DFT results

According to optB88-vdW//rev-vdW-DF2, the Langmuir–Hinshelwood step N(CH3)2* + NH3* → HN(CH3)2* + NH2* on Mo(321) (remark: not checked against measurements) has a reaction energy (each species adsorbed separately) of -0.10 eV.

At the optB88-vdW//rev-vdW-DF2 level, the reaction Ru(CH2CHCHCH2)(PhEt)* + O* → Ru(CH2CHCHCH2)* + cyclo[C(CH2CH3)CH(O)CHCHCHCH]* on Ru(10-15) (PhEt: ethylbenzene) (remark: this method puts whole depositions too far uphill) shows a reaction energy (each species adsorbed separately) of -0.08 eV.

At the RPBE//rev-vdW-DF2 level, H abstraction from adsorbed BHOC(CH3)(CHC(CH3)(O)), giving BOC(CH3)(CHC(CH3)(O))* + H*, on Rh(111) (remark: not checked against measurements) shows a reaction energy (each species adsorbed separately) of -0.19 eV.

According to HSE06-D3(BJ)//r2SCAN+rVV10, the reaction O-H* + MoOCl4 → O-MoOCl3* + HCl on low-cristobalite SiO2(101) carrying 4.9 single (non-geminal) silanols per nm² (1.63 nm² of surface per supercell) (remark: not checked against measurements) has a reaction energy (from the separated reactants to the adsorbed products) of -0.81 eV, a reaction energy (from the separated reactants to the separated products) of -0.36 eV and a desorption energy of the gaseous product of 0.46 eV.

According to optB88-vdW//rev-vdW-DF2, the reaction MoHCp2* → MoH(Cp)* + (Cp)* on Si-terminated hexagonal MoSi2(10-11) (remark: this method puts whole depositions too far uphill; the surface itself rearranges) has a reaction energy (each species adsorbed separately) of -0.76 eV.